Calculated properties

Formula, Case, Functional, Remark, Result
gaseous CHCl3⁻, "doublet, in loosely held pieces, anion of: trichloromethane", ωB97X-D3(BJ), -, Hirshfeld charge on the C atom -0.10 e; Hirshfeld charge on the H atom 0.04 e; least positive Hirshfeld charge on one Cl atom -0.80 e; most positive Hirshfeld charge on one Cl atom -0.07 e; Hirshfeld spin population on the C atom 0.66; Hirshfeld spin population on the H atom 0.04
"near-interfacial V_O defect containing 2 added H atoms, a-HfO₂ on a-InGaZnO₄", "depth in a-InGaZnO₄ = 6.3 Å, relative to interface 1", r2SCAN meta-GGA, one site in one model; shallow levels aren't counted; the passivant doesn't stay bonded at the defect; a nearby site is lower; a lower state of another sort isn't counted; includes a wider rearrangement of the stack, stable charge across the gap of amorphous InGaZnO4 4 e